Computed values

Task: estimate the B3LYP-D4/C-PCM with no outer waters result for the monocation [Co(C$_2$H$_4$NO$_2$)(H$_2$O)$_4$]⁺ in water solution (octahedral, quartet, ligand bound by 1 amine N and 1 carboxyl O; ligand, in any protonation state: glycinate).
Answer: Co-O(carboxy) bond length 2.068 Å, d(Co–N_amine) 2.127 Å, distance from Co to the nearest coordinated water oxygen 2.133 Å and longest Co–OH2 bond length 2.162 Å

Task: estimate the B3LYP-D4/C-PCM with no outer waters result for aqueous [Co(C3H2O4)(H2O)4]⁺ (octahedral, singlet, ligand bound by 2 carboxyl O; ligand, in any protonation state: malonate).
Answer: Co-O(carboxy) bond length 1.856 Å, distance from Co to the nearest coordinated water oxygen 1.927 Å and longest Co–OH2 bond length 1.957 Å